AlF* on Ir(100), lateral cell area: 1.19 nm² by rev-vdW-DF2 → work function at a coverage of 0.8 per nm² 6.22 eV, q_Bader per adsorbate (average, 0.8 nm⁻²) 1.28 e, work function at a coverage of 3.4 per nm² 5.37 eV, q_Bader per adsorbate (average, 3.4 nm⁻²) 1.31 e, work function at a coverage of 6.7 per nm² 5.14 eV, q_Bader per adsorbate (average, 6.7 nm⁻²) 1.30 e
4H-CSi, nitrogen-nitrogen pair (Nᵢ–N_C), at the h site of C, total magnetic moment 1 μ_B for q = +1 and 0 μ_B for q = 0, metastable configuration for q = +1 by DD-r²SCAN (remark: such values missed their lab check) → E_em for electron capture at q = +1 (vertical, if radiative) 2.54 eV, vertical photoionization energy for hole emission from charge state +1 0.96 eV